Simulation summary

When B1 OZn (+1.5% strain along [001], no Poisson relaxation) is calculated with GW (G0W0@HSE06), the calculated smallest valence-to-conduction band gap at the same k-point is 4.171 eV. In experiments on unstrained OZn (P63mc), the band gap is 3.35 eV (300 K).

We ran DFT-HSE06 on PtS (P4₂/mmc) (-1.6% (110) biaxial strain) and found that its calculated bandgap energy is 1.78 eV. Measurements on unstrained PtS (P42/mmc) find an optical gap of 0.8 eV (298 K).

We ran GW (G0W0@r2SCAN) on Br₄CsGeRb (I4mm) (-1% (110) biaxial strain) and found that its calculated smallest valence-to-conduction band gap at the same k-point is 2.211 eV.

We ran DFT-PBEsol on CsF₅K₂Rb₂ (C2/m) (-1% axial strain in the [001] direction) and found that its cell volume per atom is 21.5 Å³/atom.